r2SCANh gives K7Au5Sb4O16 in P2 a calculated smallest direct gap of 2.339 eV.